When CaScCo₂Pb₂ (P3̄m1, #164) is calculated with r2SCAN+rVV10, the calculated band gap is 0.0 eV.